tetragonal (P42/nmc) Hf0.5Zr0.5O2 with Co on 6.25% of the cation sites and compensating vacancies on 3.12% of the O sites, stress-free, one quasi-random Hf15Zr15Co2O62 cell | r2SCAN+rVV10 (remark: this method missed its lab check) | energy difference from the polar Pca2_1 phase, E − E(Pca2_1): 3.5 meV per formula unit
4H-SiC, pair made of a missing C atom and O on the C site (VC–OC), 4H polytype, charge state 0, at the C site with 4 Si neighbors at 1.89 Å and the C site with 4 Si neighbors at 1.88–1.90 Å | r2SCAN (remark: such values missed their lab check; the frozen core may make Si's shifts 10 to 20% too large) | Si 2p XPS binding energy shift from the pristine host (initial-state approximation, one atom 1.3 Å away from the defect center): -0.55 eV | Si 2p XPS binding energy shift from the pristine host (initial-state approximation, one atom 2.0 Å away from the defect center): 1.02 eV | initial-state Si 2p core-level shift (CLS) in binding energy vs. pristine bulk, mean over 2 atoms 2.4 Å from the defect centre: -0.44 eV | initial-state Si 2p core-level shift (CLS) in binding energy vs. pristine bulk, mean over 2 atoms 3.0 Å from the defect centre: 1.02 eV | Si 2p XPS binding energy shift from the pristine host (initial-state approximation, one atom 3.5 Å away from the defect center): -0.48 eV
amorphous Si<sub>3</sub>N<sub>4</sub> with 4.3 NH<sub>2</sub> and 4.3 NH per 100 Å² of surface, reaction N-H* + SiH2(NEt2)2 → N-SiH2(NEt2)* + HNEt2 (SiH2(NEt2)2 = bis(diethylamino)silane), A = 2.33 nm², P = 10 Pa | transition-state theory on rev-vdW-DF2//r2SCAN+rVV10 (remark: this method missed its lab check on sticking probabilities; its edge-sharing tetrahedra may be unusually reactive; one patch of a glass that a learned potential made; the slab has a lower form) | Arrhenius activation energy at 250 °C, relative to the adsorbed state: 1.22 eV | lg(k/s⁻¹) for the reaction starting from the adsorbed state, 250 °C: -0.2 | log10(k<sub>rev</sub>/s⁻¹) at 250 °C: -1.8 | log10 of the reaction probability per impingement at T = 250 °C: -12.4
Ta in place of one Ru atom 3.0 Å below the Ru(10-10) surface | RPBE on rescaled rev-vdW-DF2 geometries (remark: the same calculation in rev-vdW-DF2 missed its lab check on pure metals) | reaction energy ΔE for host + Ta(s) → Ta-substituted host + Ru(s): -0.97 eV | segregation energy E<sub>seg</sub> with respect to the same type of site at a depth of 4.6 Å (negative if this site is favoured): -0.22 eV
N<sub>2</sub>H<sub>4</sub> on Cl/Mo(110) at an Cl precoverage of 5.3 atoms/nm², slab cell with a surface area of 1.12 nm² | RPBE//rev-vdW-DF2 (remark: the same calculation in rev-vdW-DF2 missed its lab check on clean surfaces) | E<sub>ad</sub> (negative = bound): -0.38 eV | coverage-induced change in adsorption energy from the clean surface (positive if weaker): 0.53 eV
gaseous SnF3Cl, name: chlorotrifluorotin | PBE0-D3(BJ)//ωB97X-D3(BJ) (remark: not checked against measurements) | vertical ionization energy: 13.14 eV | adiabatic IE: 12.38 eV | vertical first electron affinity: 1.46 eV | adiabatic electron affinity: 2.55 eV | vertical detachment energy of the anion: 3.92 eV
Sn(NH<sub>2</sub>)(g) dissociating to Sn(g) and NH<sub>2</sub>(g) | ωB97M-V//ωB97X-D3(BJ) (remark: not checked against measurements; an atom's spin-orbit lowering may be too small) | BDE at 0 K: 3.02 eV
amorphous oxide of Ga and Zn in the atomic ratio 5:1, O atom (bonded to 3 Ga; 3.42 Å from the defect) (the higher in coupling of 2 such) at an O vacancy holding one H (charge +1; as H on metal; the missing O was bonded to 2 Ga and 1 Zn; nearest metals Ga at 1.9 Å, Ga at 2.0 Å, Ga at 3.2 Å, Ga at 3.3 Å and Zn at 3.5 Å) | HSE06 on r2SCAN geometries (remark: such values missed their lab check; a learned potential made the glass) | ¹⁷O quadrupole coupling constant (C_Q): 6.54 MHz
*ScHBr<sub>2</sub> → *ScBr<sub>2</sub> + *H on the Al/Sc-terminated Al<sub>3</sub>Sc(111) facet | optB88-vdW//rev-vdW-DF2 (remark: the same calculation in rev-vdW-DF2 missed its lab check) | forward activation barrier from the adsorbed reactant: 0.21 eV
Mo<sub>3</sub>Si [Pm-3n, no. 223], H interstitial (H<sub>i</sub>), 1 bar H<sub>2</sub> atmosphere, in the absence of compound formation | r2SCAN (remark: not checked against measurements) | base-10 logarithm of the solid solubility of hydrogen at 100 °C in atoms per matrix atom: -18.6 | base-10 logarithm of the solid solubility of hydrogen at 400 °C in atoms per matrix atom: -11.8 | base-10 logarithm of the solid solubility of hydrogen at 800 °C in atoms per matrix atom: -8.5
the gas-phase dissociation RhMe2⁺ → RhMe⁺ + CH3 | ωB97M-V//ωB97X-D3(BJ) (remark: not checked against measurements; a ground state's spin is unsure) | dissociation energy (T = 0 K): 1.98 eV
gaseous ScHEt2, name: diethylhydridoscandium | binary-encounter-Bethe (BEB) theory on Hartree-Fock orbitals with an ωB97M-V threshold (remark: not checked against measurements; Hartree-Fock's electronic state may differ from DFT's) | electron-impact total ionization cross section (TICS) at 70 eV: 15.7 Å² | electron-impact total ionization cross section (TICS) at 100 eV: 15.1 Å² | electron-impact total ionization cross section (TICS) at 200 eV: 11.8 Å² | electron-impact total ionization cross section (TICS) at 500 eV: 6.85 Å² | electron-impact total ionization cross section (TICS) at 1000 eV: 4.14 Å²